First-principles data

We ran DFT (LDA) on an orthorhombic VIr(100) slab (film thickness 11.5 Å) (remark: doubtful: it includes the strain energy of another functional's geometry) and found that its E_surf is 3.8 J m⁻².
We ran LDA (VWN) on a tetragonal NbRu2Fe(110) slab in P4/mmm, no. 123 (film thickness 4.4 Å) (remark: doubtful: it includes the strain energy of another functional's geometry) and found that its E_surf is 2.5 J m⁻².